Simulation summary

With r2SCAN on HSE06 geometries, we obtain for F on C's site next to a vacancy of C in 4H-SiC (P63mc) (4H polytype, charge +2, spin 1/2, on the quasi-cubic site of C and the quasi-cubic site of C, about C1 symmetry) a net spin on all the C atoms of 0.34 electrons, a net spin on all the F atoms of 0.00 electrons and a net spin on all the Si atoms of 0.66 electrons.